DFT results

According to optB88-vdW, trigonal ordered AlP₀.₅As₀.₅ (space group P3m1) (remark: doubtful: it includes the strain energy of another functional's geometry) has a formation enthalpy of -0.7 eV per atom. At the r²SCAN level, monoclinic ordered Mg₀.₅Zn₀.₅O (space group Cm) (remark: doubtful: it includes the strain energy of another functional's geometry) shows a formation enthalpy of -2.3 eV per atom. According to PBE, Nd4IrNi6Si6 (space group Im-3m) has a formation enthalpy of -0.6 eV per atom. At the PBEsol level, trigonal C₆GeSi₅ (space group P3m1) shows a formation enthalpy of -0.2 eV per atom. At the PET-OMat-S (machine-learned potential) level, monoclinic ordered GaP₀.₅As₀.₅ (space group Cm) shows a formation enthalpy of -0.4 eV per atom. At the PBEsol level, orthorhombic CdHg₃S₃Te (space group Pmm2) shows a formation enthalpy of -0.1 eV per atom. According to PET-OMat-S (machine-learned potential), SnSeTe (space group P3m1) (remark: doubtful: it includes the strain energy of another functional's geometry) has a formation enthalpy of -0.2 eV per atom. At the MACE-MPA-0 (machine-learned potential) level, trigonal HfN₃Zr₂ (space group P-3m1) shows a formation enthalpy of -1.8 eV per atom.